- LaNiGa3(1 0 0) slab in I-4m2, 6.3 Å thick: DFT (PBEsol) calculated Eg 0.00 eV
- ScHf5C6(0 1 0) slab in C2/m, 4.9 Å thick: hybrid DFT (HSE06) electronic density of states near the Fermi level (within about 0.2 eV) 0.301 states/eV per atom
- Cu3AgIn4Te8 in Cm: DFT (PBEsol) V/N 30.5 Å3/atom
- Mg3Y3PdCuAl in P3, neutral Al on the Mg site (Al_Mg), 27-atom simulation cell, with respect to the elemental phases: DFT (r2SCAN) formation enthalpy -0.70 eV
- Cs2OsO4 in I-42m: DFT (r2SCAN) formation energy per atom -1.47 eV/atom
- ErPdAsP(1 0 0) slab in P4/nmm, 3.9 Å thick: GAM (remark: doubtful) electronic density of states near the Fermi level (within about 0.2 eV) 3.495 states/eV per atom
- Sc4Sb2AsTe in P2/m, Co substituting for As, 1 in 4: DFT (PBEsol) electronic density of states near the Fermi level (within about 0.4 eV) 0.394 states/eV per atom
- Y2Hf3Zn2 in R3m, Hg-on-Zn substitution (Hg_Zn) (next to 4 Hf, 4 Y and 3 Zn), 1 in every 8 substituted: DFT (r2SCAN) lattice parameter a 4.978 angstrom, length of lattice vector c 22.13 angstrom, average distance from the impurity site to the 11 nearest atoms 3.158 angstrom, ΔV_atom/V_atom 1.093 %
- Ta3In(1 1 0) slab in P4/mmm, 4.8 Å thick: DFT (LDA) (remark: doubtful) electronic density of states near the Fermi level (within about 0.2 eV) 1.227 states/eV per atom
- ordered CuIn0.5Ga0.5O2 in P-3m1: DFT (r2SCAN) lattice parameter a 3.137 angstrom, length of lattice vector c 11.59 angstrom
- HfMn2P2, (100) surface slab, about 8 Å thick, orientation given in the ordered crystal's axes, with rhenium in place of the outermost manganese: hybrid DFT (HSE06) electronic density of states near the Fermi level (within about 0.2 eV) 0.423 states/eV per atom
- TiMoSn(1 1 0) slab in I4/mmm, 6.7 Å thick: r2SCAN+D3(BJ) calculated Eg 0.00 eV
- PdAu7Ag4 in P-1: hybrid DFT (HSE06) electronic density of states near the Fermi level (within about 0.4 eV) 0.223 states/eV per atom
- PdCu8, (100) surface slab, ≈12-Å-thick layer, film plane {110} in the underlying cubic frame: DFT (PBEsol) work function Φ 4.58 eV
- Sc3P(0 1 0) slab in Pnma, 12.4 Å thick: DFT (LDA) calculated Eg 0.00 eV
- Cu3Au-type MnPt3(3 1 1) slab, 3.5 Å thick: hybrid DFT (HSE06) electronic density of states near the Fermi level (within about 0.2 eV) 0.321 states/eV per atom, electron spin polarization in an energy window around EF 58.45 %, highest spin moment of any atom 4.477 μB